Computed values

We ran a constant relaxation time in r2SCAN with spin-orbit coupling on Cs2PdBi2 [Cmcm] (temperature: 300, doping: 20) and found that its S (n-type, 10²⁰ cm⁻³, 300 K, constant τ) is -252 μV/K and its Seebeck coefficient at room temperature and a hole concentration of 10²⁰ cm⁻³ in the constant relaxation time approximation is 257 μV/K. We ran a constant relaxation time in r2SCAN with spin-orbit coupling on BiTlNa2 [Fm-3m] (temperature: 300, doping: 20) and found that its S (n-type, 10²⁰ cm⁻³, 300 K, constant τ) is -44 μV/K and its Seebeck coefficient at room temperature and a hole concentration of 10²⁰ cm⁻³ in the constant relaxation time approximation is 90 μV/K. When BiPbO2I [P4/mmm] (temperature: 300, doping: 20) is calculated with a constant relaxation time in r2SCAN with spin-orbit coupling, the S (n-type, 10²⁰ cm⁻³, 300 K, constant τ) is -47 μV/K and the Seebeck coefficient at room temperature and a hole concentration of 10²⁰ cm⁻³ in the constant relaxation time approximation is 213 μV/K. We ran a constant relaxation time in r2SCAN with spin-orbit coupling on AlAuK2As2 [P4_2/m] (temperature: 300, doping: 20) and found that its S (n-type, 10²⁰ cm⁻³, 300 K, constant τ) is -217 μV/K and its Seebeck coefficient at room temperature and a hole concentration of 10²⁰ cm⁻³ in the constant relaxation time approximation is 157 μV/K. We ran a constant relaxation time in r2SCAN with spin-orbit coupling on RbCd4As3 [P4/mmm] (temperature: 300, doping: 20) and found that its S (n-type, 10²⁰ cm⁻³, 300 K, constant τ) is -84 μV/K and its Seebeck coefficient at room temperature and a hole concentration of 10²⁰ cm⁻³ in the constant relaxation time approximation is 99 μV/K. When SrB2C6 [P6/mmm] (temperature: 300, doping: 20) is calculated with a constant relaxation time in r2SCAN with spin-orbit coupling, the S (n-type, 10²⁰ cm⁻³, 300 K, constant τ) is -5 μV/K and the Seebeck coefficient at room temperature and a hole concentration of 10²⁰ cm⁻³ in the constant relaxation time approximation is 8 μV/K. We ran a constant relaxation time in r2SCAN with spin-orbit coupling on GaPdTiLi [F-43m] (temperature: 300, doping: 20) and found that its S (n-type, 10²⁰ cm⁻³, 300 K, constant τ) is -309 μV/K and its Seebeck coefficient at room temperature and a hole concentration of 10²⁰ cm⁻³ in the constant relaxation time approximation is 321 μV/K. We ran a constant relaxation time in r2SCAN on ZnBa2As2 [Ibam] (temperature: 300, doping: 20) and found that its S (n-type, 10²⁰ cm⁻³, 300 K, constant τ) is -103 μV/K and its Seebeck coefficient at room temperature and a hole concentration of 10²⁰ cm⁻³ in the constant relaxation time approximation is 252 μV/K.